Ni2Cu3 in No. 12 by HSE → calculated energy band gap 0.00 eV
Ag2SnGeTe4 in No. 42, neutral H in an interstitial position, 32-atom cell, from the pure elements by optPBE-vdW (remark: doubtful: it includes the strain energy of another functional's geometry) → formation energy E_f 0.79 eV